Calculated properties

formula; symmetry; case; method; remark; result
non-crystalline In–Ga–Zn oxide with [In]:[Ga]:[Zn] = 3:1:2; -; "O atom (bonded to 3 In and 1 Zn; 2.86 Å from the defect) at interstitial H (charge -1; as H on metal; nearest metals In at 1.8 Å, Zn at 2.0 Å, Ga at 2.7 Å, In at 2.8 Å and Zn at 2.9 Å)"; r2SCAN meta-GGA; "such values missed their lab check; a learned potential made the glass; usually not the lowest form at this charge; includes a lasting rearrangement of the glass"; "nuclear quadrupole coupling constant C_Q of ¹⁷O 1.56 MHz; asymmetry parameter of the nuclear quadrupole interaction 0.84"
zinc-blende boron phosphide; -; H substitutional on P, q = -1, spin 1/2, with off-center relaxation of H, defects at 1×10²⁶ m⁻³, phonon-electron scattering omitted; PBEsol (partly with r²SCAN force constants) + T-matrix and Boltzmann transport; "the same calculation in r2SCAN missed its lab check on dopants that give free carriers; leaves out scattering by the defect's spin or reorientation; from a small supercell, whose images affect the defect strongly"; "average inverse relaxation time for phonon-defect scattering at 1.5 THz (force-constant change ΔK only) 0.56 ns⁻¹; average inverse relaxation time for phonon-defect scattering at 2 THz (force-constant change ΔK only) 2.1 ns⁻¹; average inverse relaxation time for phonon-defect scattering at 3 THz (force-constant change ΔK only) 88 ns⁻¹; average inverse relaxation time for phonon-defect scattering at 4 THz (force-constant change ΔK only) 86 ns⁻¹; average inverse relaxation time for phonon-defect scattering at 6 THz (force-constant change ΔK only) 190 ns⁻¹; average inverse relaxation time for phonon-defect scattering at 8 THz (force-constant change ΔK only) 140 ns⁻¹"
non-crystalline In–Ga–Zn oxide with [In]:[Ga]:[Zn] = 1:4:1; -; O atom (neighbours Ga at 1.89 Å (which has 4 O), Ga at 1.94 Å (4 O), Ga at 2.00 Å (6 O), Zn at 2.26 Å (5 O)), pristine, quenched model 8, 1 eV broadening, energies calibrated against the measured ZnO peak; LAK with a full core hole on r²SCAN geometries; "such values missed their lab check; a learned potential made the glass"; "O K-edge XANES onset energy at σ = 0.25 Mb 532.85 eV; normalized first moment of the O K-edge XAS spectrum over 528–548 eV 538.85 eV; location of the 1st of 2 maxima in the O K-edge absorption cross-section 534.4 eV; O K-edge NEXAFS peak energy (2nd peak out of 2) 539.8 eV"
second transition state in the aqueous cleavage of the Sn-O bond of Sn(OH)3-OSn(OH)3 (a cluster model of SnO2) by acetic acid; -; "3 further explicit waters, etchant at 1 mol/L, a path on which the metal first binds the new group; at this point: Sn-O breaks and H transfer"; ωB97M-V/SMD//B3LYP-D4; -; "WBI of the Sn–O bond to the leaving group 0.06; IAO charge on the central Sn atom 1.96 e; IAO charge on the leaving O -0.71 e"
bare monoclinic HfO2(-111); -; "surface O atom (bonded to 2 Hf, and to Ti of the adsorbate; level with the adsorbate-free surface's top heavy atom; one of 2 alike) beside the adsorbed product of the step TiCl3* → TiCl2* + Cl* (earlier: TiCl4 dissociates at its bond to Cl), coverage 0.76 per nm²"; r²SCAN ΔSCF on r²SCAN+rVV10 geometries; "its lab check passed, but had no case like this; the product may have lower forms"; "O 1s binding energy (referenced to the vacuum level of the adsorbate-free surface, calibrated to one measured line) 536.19 eV; O 1s relative binding energy (substrate line set to zero) 0.70 eV; O 1s BE shift from the substrate line (initial-state part only) 0.83 eV; final-state (screening) contribution to the O 1s binding energy shift from the substrate line -0.13 eV"
rutile SnO2; P42/mnm; vacancy of O, net spin 0 μB at charge +2 and 1 μB at charge +1; HISS + one-dimensional multiphonon theory with HSE06 coupling; "from an extrapolated curve; near or past the s-wave limit, so it only shows fast capture; such values missed their lab check badly, and real capture can be far faster"; electron capture cross-section σn at 300 K via direct multiphonon emission, defect charge q = +2 before capture 6.7e-12 cm²
orthorhombic NiSi (nickel monosilicide); Pnma; defect pair of interstitial hydrogen and off-center carbon substituting for nickel, MnP prototype, 96-site cell, d = 2.28 Å, non-overlapping host neighbour shells, C neighbours: 4 Si + 1 Ni, H neighbours: 2 Ni + 1 Si; r2SCAN meta-GGA; "not checked against measurements; may include binding to the vacancy beside C; the interaction reaches far, so further shells and periodic images may matter"; binding energy (positive for attraction) 0.318 eV
W (tungsten); Im-3m; ordered Cd-for-W substitution (1 per 16 W sites), charge-neutral W15Cd cell with Pm-3m symmetry, uniaxial tensile loading along [100], all other stress components relaxed to zero; r2SCAN meta-GGA; -; "ΔV/V0 at 1% tensile strain 0.4 %; ΔV/V0 at 2.5% tensile strain 1.0 %; ΔV/V0 at 5% tensile strain 2.0 %; ΔV/V0 at 7.5% tensile strain 2.8 %; ΔV/V0 at 10% tensile strain 3.3 %; ΔV/V0 at 12.5% tensile strain 3.8 %"
β-phase Ga2O3(010) surface after hydroxylation, with areal densities of 5.8 nm⁻² for terminal OH and 5.8 nm⁻² for bridging OH; -; reaction O-H* + Ta(NMe2)5 → O-Ta(NMe2)4* + HNMe2 (first ligand exchange), lateral cell area of 1.37 nm²; ωB97M-V//r²SCAN+rVV10; "not checked against measurements; other bonds change too"; "energy of the separated products relative to the separated reactants -0.93 eV; reaction energy ΔE, separated reactants → adsorbed products (before desorption) -1.42 eV; desorption energy of the gas-phase product 0.49 eV"
transition state in the aqueous oxidation of the Si-Sb bond of SiH2(OH)-SbH2 (a cluster model of antimony-doped silicon) by peracetic acid with HF; -; "3 further explicit waters, etchant at 1 mol/L, its parts already together, one-step oxidation; at this point: Si-O forms, Sb-O forms, Si-Sb breaks, O-O breaks and 5 H transfers"; ωB97M-V/SMD//B3LYP-D4; -; "WBI of the Si–Sb bond to the leaving group 0.93; IAO charge on the central Si atom 0.88 e; IAO charge on the leaving Sb 0.14 e; Wiberg bond index of the forming Si–O bond 0.26"
a-In-Ga-O (cation ratio In:Ga = 1:5); -; O atom (neighbours Ga at 1.85 Å (which has 4 O), Ga at 1.87 Å (5 O), Ga at 1.93 Å (5 O)), pristine, quenched model 3, 1 eV broadening, energies calibrated against the measured ZnO peak; r²SCAN with half a core hole; "such values missed their lab check; a learned potential made the glass"; "O K-edge XANES onset energy at σ = 0.25 Mb 533.08 eV; normalized first moment of the O K-edge XAS spectrum over 528–548 eV 539.45 eV; location of the 1st of 2 maxima in the O K-edge absorption cross-section 535.2 eV; O K-edge NEXAFS peak energy (2nd peak out of 2) 539.1 eV"
hexagonal boron nitride; -; Si substitutional on B complexed with an Al substitutional on B, at the measured lattice, charge -1, atom: Si with 3 N at 1.72 to 1.76 Å and 1 B at 2.13 Å, part of the defect; PBEsol ΔSCF on r²SCAN geometries; "such values missed their lab check; the frozen core may make Si's shifts 10 to 20% too large"; Si 2p BE shift referenced to the silicon-on-boron defect with charge +1 -3.50 eV
amorphous In-Ga-Zn oxide (In:Ga:Zn = 2:3:1); -; O atom (neighbours Ga at 1.88 Å (which has 4 O), Ga at 1.93 Å (5 O), Zn at 2.17 Å (5 O), In at 2.29 Å (6 O)), defect-free, quenched sample 5, 1 eV broadening, energy scale calibrated to ZnO's measured peak; r²SCAN with a full core hole; "not checked against measurements; a learned potential made the glass"; "absolute height of the 1st of 3 peaks in the oxygen K-edge absorption spectrum 0.98 Mb; maximum cross-section σ_max of O K-edge absorption peak 2 of 3 0.90 Mb; O K-edge XANES peak cross-section (peak 3 of 3) 0.39 Mb"
wurtzite GaN with Sr on 4.17% of the cation sites and Ge on 4.17% of the cation sites; -; stress-free, one quasi-random Ga44Sr2Ge2N48 cell, uniform polarization reversal through the layered hexagonal structure; r2SCAN meta-GGA; not checked against measurements; "energy barrier to polarisation reversal, ΔEb 485.8 meV per formula unit; energy difference between the reversed and initial states at fixed dopant positions 2.4 meV per formula unit; ½ΔP on switching, c-axis component 131.0 μC cm⁻²"
a-In-Zn-O (cation ratio In:Zn = 1:5); -; "In atom (bonded to 5 O; to 6 O without the defect; 3.99 Å from the defect) at an O vacancy holding one H (charge +1; as H on metal; the missing O was bonded to 4 Zn; nearest metals Zn at 1.9 Å, Zn at 1.9 Å, Zn at 2.1 Å, Zn at 2.6 Å and Zn at 3.2 Å)"; r2SCAN meta-GGA; "such values missed their lab check, which had only other elements; a learned potential made the glass"; "¹¹⁵In quadrupolar coupling constant C_Q -200 MHz; asymmetry parameter of the nuclear quadrupole interaction 0.60"
non-crystalline In–Ga–Zn oxide with [In]:[Ga]:[Zn] = 10:1:1; -; "O atom (of a hydroxyl; neighbours In at 2.30 Å (which has 6 O), In at 2.31 Å (6 O); H at 0.975 Å; 0.98 Å from the defect) at interstitial H (charge -1; as a hydroxyl; nearest metals In at 2.7 Å, In at 2.8 Å, Zn at 2.9 Å, In at 3.2 Å and In at 3.3 Å)"; r²SCAN ΔSCF; "a learned potential made the glass; it may ionize in a larger cell; metals trap two of the electrons, and in HSE06 such forms are almost never as stable as charge +1; without the cell's charged background, about 0.2 eV higher per unit of positive charge"; O 1s core-level shift (CLS) from the mean O binding energy in the pristine film 0.90 eV